K<sub>2</sub>Cu<sub>4</sub>Fe<sub>2</sub>S<sub>5</sub> (Cmmm) by r2SCAN → mass density 4.26 g/cm3, E<sub>hull</sub> (compound itself excluded from the hull) 75 meV per atom, crystal binding energy relative to isolated atoms 3.83 eV per atom, DOS(E<sub>F</sub>) 0.30 per eV per atom